Calculated properties

La2PdCuGe2 (#187)
functional: r2SCAN meta-GGA
remark: doubtful: the average over energy may be far from the value at the Fermi level itself, and can even change the other way
DOS near E_F (about ±0.2 eV): 0.501 states/eV per atom

hexagonal ε-NbN, at p = 6 GPa
functional: SCAN
DOS near E_F (about ±0.2 eV): 0.509 states/eV per atom

LaAuZn2Si (#44), -2.4% [100] uniaxial strain
functional: r2SCAN meta-GGA
DOS near E_F (about ±0.2 eV): 0.333 states/eV per atom
E(ε) − E(0): 3.610 meV atom⁻¹
uniaxial stress σ (positive in tension): -2.480 GPa

MgIn2Ga (#119)
functional: rVV10
DOS near E_F (about ±0.2 eV): 0.388 states/eV per atom
mean magnitude of the group velocity on the Fermi surface: 12.45 10⁵ m/s